DFT results

compound  system  theory  remark  result
cluster of 2 Ir atoms on Si(100)-(2×1) whose dimers each bear one NH2 group and one H atom, with the NH2 groups confined to one side of the row  lowest-energy structure found, surface reactions included  DFT (PBEsol)  the same calculation in r2SCAN+rVV10 missed its lab check; an atom lies within the surface; it reacts with the surface, and a lower structure may well be missing  per-atom dissociation energy of the supported cluster into isolated adatoms 0.20 eV; E_form per atom (vs. bulk metal) 1.07 eV; binding energy per atom relative to free atoms (positive = bound) 7.31 eV
5-atom Ir cluster on the TiN(111) surface terminated with a monolayer of NH substituting for the next N layer  lowest total energy among the structures sampled, no cluster-surface reaction  RPBE  the same calculation in r2SCAN+rVV10 missed its lab check; rests on an intact structure that is metastable against reacting with the surface; an idealized termination  per-atom dissociation energy of the supported cluster into isolated adatoms 1.44 eV; energy required to detach a single atom from the cluster onto the bare surface as an isolated adatom 2.52 eV; E_form per atom (vs. bulk metal) 2.73 eV; binding energy per atom relative to free atoms (positive = bound) 3.80 eV; splitting energy into 3-atom + 2-atom adsorbed clusters 3.32 eV